DFT results

r²SCAN gives La2MnN3 (lanthanum manganese nitride) (Immm) a B/G of 1.79, a longitudinal sound velocity of 6.17 km s⁻¹, a shear wave velocity of 3.49 km s⁻¹, an average acoustic velocity of 3.88 km s⁻¹, a θ_Debye of 466 K and a minimum phonon thermal conductivity of 1.2 W/(m·K). r²SCAN predicts that Lu3ScO6 (R-3) has a B/G of 2.23, a longitudinal sound velocity of 5.69 km s⁻¹, a shear wave velocity of 3.02 km s⁻¹, an average acoustic velocity of 3.37 km s⁻¹, a θ_Debye of 423 K and a minimum phonon thermal conductivity of 1.2 W/(m·K). r2SCAN+U+rVV10 gives NH4FePO4·H2O (Pc) a B/G of 2.60, a longitudinal sound velocity of 5.61 km s⁻¹, a shear wave velocity of 2.83 km s⁻¹, an average acoustic velocity of 3.17 km s⁻¹, a θ_Debye of 464 K and a minimum phonon thermal conductivity of 1.5 W/(m·K). r²SCAN gives La2MnPt3Ge4 (lanthanum manganese platinum germanide) (P-4m2) (remark: metallic, and in good metals electrons carry most of the heat) a B/G of 2.68, a longitudinal sound velocity of 4.22 km s⁻¹, a shear wave velocity of 2.10 km s⁻¹, an average acoustic velocity of 2.36 km s⁻¹, a θ_Debye of 261 K and a minimum phonon thermal conductivity of 0.65 W/(m·K). r²SCAN gives La4Pd3Ge (lanthanum palladium germanide) (Pmm2) (remark: metallic, and in good metals electrons carry most of the heat) a B/G of 3.67, a longitudinal sound velocity of 3.52 km s⁻¹, a shear wave velocity of 1.57 km s⁻¹, an average acoustic velocity of 1.78 km s⁻¹, a θ_Debye of 178 K and a minimum phonon thermal conductivity of 0.42 W/(m·K). r²SCAN predicts that Tl2Cu2SnS4 (thallium copper tin sulfide) (Ibam) has a B/G of 3.03, a longitudinal sound velocity of 2.96 km s⁻¹, a shear wave velocity of 1.41 km s⁻¹, an average acoustic velocity of 1.59 km s⁻¹, a θ_Debye of 167 K and a minimum phonon thermal conductivity of 0.40 W/(m·K). r2SCAN+rVV10 predicts that YAgP2Se6 (P-31c) has a B/G of 1.92, a longitudinal sound velocity of 3.05 km s⁻¹, a shear wave velocity of 1.69 km s⁻¹, an average acoustic velocity of 1.88 km s⁻¹, a θ_Debye of 190 K and a minimum phonon thermal conductivity of 0.41 W/(m·K). r²SCAN gives CaScMgPt2 intermetallic (I-4m2) (remark: metallic, and in good metals electrons carry most of the heat) a B/G of 3.24, a longitudinal sound velocity of 3.97 km s⁻¹, a shear wave velocity of 1.86 km s⁻¹, an average acoustic velocity of 2.09 km s⁻¹, a θ_Debye of 224 K and a minimum phonon thermal conductivity of 0.56 W/(m·K).